Compound; Space group; System; Theory; Density of states within about 0.4 eV of the Fermi level [states/eV per atom]
Ga5AlN5As; Cm; C(N) (site 3 of 5), 1 in 15; HSEsol; 0.019